Calculated properties

Ge5S4Se6 (space group P-3m1), +1.2% biaxial strain in the (0001) plane | vdW-DF-C09 | volume per atom: 21.2 A^3/atom
C2O6Ti (space group C222) | PBE | mass density: 2.665 g/cm3 | avg. NN distance r_NN: 1.429 Å | lattice parameter along the a axis: 4.290 Å | lattice constant b: 9.037 Å | c-axis lattice parameter: 5.398 Å | mean C-site bond distance (CN = 4): 1.398 Å
AgO3Y (space group P63cm), under an applied pressure of 16 GPa | PET-OMat-S (machine-learned potential) | volume per atom: 12.7 A^3/atom
AlInO3 (space group R32) | MACE-MPA-0 (machine-learned potential) | C44: 79.93 GPa | VRH Poisson's ratio: 0.299 | speed of sound (longitudinal, polycrystalline): 7.198 km s⁻¹ | transverse wave speed c_T in a polycrystalline solid: 3.855 km s⁻¹ | Θ_D (elastic): 579.1 K